DFT results

We ran r2SCAN on hexagonal Ni₂SnSb (#187) and found that its states at Fermi level with spin-orbit coupling is 0.49 per eV per atom.
When tetragonal Ta₄FeP (#124) is calculated with r2SCAN, the states at Fermi level with spin-orbit coupling is 0.48 per eV per atom and the cohesive energy with spin-orbit coupling is 6.73 eV/atom.
When Sr2AgTe3 (Cmcm) is calculated with r2SCAN+rVV10, the states at Fermi level with spin-orbit coupling is 0.59 per eV per atom.
We ran r2SCAN+rVV10 on LaSnTe (P4/nmm) and found that its states at Fermi level with spin-orbit coupling is 0.59 per eV per atom.